Simulation summary

r²SCAN predicts that Fe4NbSn2Ti in P4/mmm, No. 123 has a modulus of rigidity of 80 GPa and an E-modulus of 202 GPa.